Computed values

PET-OMAD-S (machine-learned potential) gives In5PSb4 [R3m] a compression modulus of 44 GPa.
PET-MAD-S 1.6+D3(BJ) (machine-learned potential) predicts that the indium gallium selenide In₃GaSe₄ [No. 156] has a compression modulus of 30 GPa.
PET-OMAD-S+D3(BJ) (machine-learned potential) gives Cs₂Sn₂Cl₃I₃ [No. 47] a compression modulus of 22 GPa.
PET-OMat-S (machine-learned potential) predicts that Mo4AlSe8 [F-43m] has a compression modulus of 75 GPa.
SevenNet-l3i5 (machine-learned potential) gives the barium zirconium tin oxide Ba₃Zr₂SnO₉ [No. 65] a compression modulus of 147 GPa.
MACE-MPA-0 (machine-learned potential) predicts that In3Ga2AlN6 [Cm] has a compression modulus of 126 GPa.
PET-MAD-S 1.6 (machine-learned potential) predicts that BaPd₂CTe [No. 99] has a compression modulus of 64 GPa.
GFN1-xTB (tight binding) predicts that GeSi13 [R3m] has a compression modulus of 83 GPa.
Stillinger-Weber (force field) predicts that Cd4HgTe5 [P3m1] has a compression modulus of 43 GPa.
PBEsol predicts that the indium aluminum selenide InAlSe₃ [No. 194] has a compression modulus of 64 GPa.
SevenNet-0 (machine-learned potential) predicts that zinc-blende MgO (lattice fixed to that of ZnO) has a compression modulus of 107 GPa. In experiments on unstrained MgO (phase not stated), the bulk modulus is 160 GPa (single crystal, adiabatic, Birch-Murnaghan fit, shock-wave Hugoniot).
PET-OMat-S (machine-learned potential) predicts that the lithium silver indium selenide LiAgIn₂Se₄ [No. 82] has a compression modulus of 36 GPa.
PET-OMAD-S (machine-learned potential) predicts that the hafnium zirconium nitride HfZr₂N₃ [No. 164] has a compression modulus of 251 GPa.
PBE predicts that the scandium indium nitride Sc₂InN₃ [No. 164] has a compression modulus of 187 GPa.
LDA predicts that CsCl-type RuAl has a compression modulus of 232 GPa. When RuAl (Pm-3m) is measured, the bulk modulus is 208 GPa.
PET-OMat-S (machine-learned potential) predicts that the Be-Pt compound Be₁₂Pt [No. 139] has a compression modulus of 132 GPa.